## monoclinic nickel phosphorus triselenide [C2/m, no. 12], +3.6% biaxial strain in the (001) plane
r2SCAN+rVV10 results
remark: not the ground state
lowest q = 0 optical phonon frequency ν_opt (minus sign if imaginary): 74.47 cm⁻¹

## tetragonal ZrTiCu [P4/mmm, no. 123]
GGA-PBEsol results
lowest q = 0 optical phonon frequency ν_opt (minus sign if imaginary): 94.59 cm⁻¹

## Hf2SnC [R3m]
PET-OMAD-S (machine-learned potential) results
lowest q = 0 optical phonon frequency ν_opt (minus sign if imaginary): 71.65 cm⁻¹

## Cd2PtO4 [Pbam]
r²SCAN results
lowest q = 0 optical phonon frequency ν_opt (minus sign if imaginary): 70.23 cm⁻¹

## Be2F3I [Cm]
r2SCAN+D3(BJ) results
lowest q = 0 optical phonon frequency ν_opt (minus sign if imaginary): 48.25 cm⁻¹

## GaAl4SbAs4 [Imm2], at 6 GPa
r²SCAN results
lowest q = 0 optical phonon frequency ν_opt (minus sign if imaginary): 56.47 cm⁻¹

## LT-TiPtGe, +1.6% biaxial strain in the (001) plane
PET-OMat-S (machine-learned potential) results
lowest q = 0 optical phonon frequency ν_opt (minus sign if imaginary): 183.7 cm⁻¹

## trigonal CaSiTeO₆ [P312, no. 149]
r²SCAN results
lowest q = 0 optical phonon frequency ν_opt (minus sign if imaginary): 194.1 cm⁻¹
average lattice thermal conductivity at room temperature: 13.31 W/m-K
phonon thermal conductivity perpendicular to the c-axis at room temperature: 17.02 W/m-K
average κL at room temperature (isotopically pure): 13.61 W/m-K

## hexagonal Sc₃Pb [P6₃/mmc, no. 194]
PET-OMat-S (machine-learned potential) results
lowest q = 0 optical phonon frequency ν_opt (minus sign if imaginary): 74.14 cm⁻¹

## tetragonal Mg₂Zr₂Li [I4/mmm, no. 139]
r²SCAN results
lowest q = 0 optical phonon frequency ν_opt (minus sign if imaginary): 78.78 cm⁻¹

## Mn3Mo [Immm]
GGA-PBEsol results
lowest q = 0 optical phonon frequency ν_opt (minus sign if imaginary): 140.5 cm⁻¹

## Cd2HgZn3S6 [P3m1], +2% biaxial strain in the (10-10) plane
GGA-PBEsol results
lowest q = 0 optical phonon frequency ν_opt (minus sign if imaginary): 24.82 cm⁻¹

## orthorhombic Pb₃CdSTe₃ [Amm2, no. 38]
GGA-PBEsol results
lowest q = 0 optical phonon frequency ν_opt (minus sign if imaginary): 30.49 cm⁻¹

## beta-molybdenum digermanide [I4/mmm, no. 139], +1.6% uniaxial strain along [001]
SevenNet-0 (machine-learned potential) results
lowest q = 0 optical phonon frequency ν_opt (minus sign if imaginary): 39.33 cm⁻¹

## tetragonal LaAuZn₂Ga [I4̄m2, no. 119]
SevenNet-l3i5 (machine-learned potential) results
lowest q = 0 optical phonon frequency ν_opt (minus sign if imaginary): 27.88 cm⁻¹

## tetragonal NiCo₂Al₃ [P4/mmm, no. 123]
HSE results
lowest q = 0 optical phonon frequency ν_opt (minus sign if imaginary): 152.6 cm⁻¹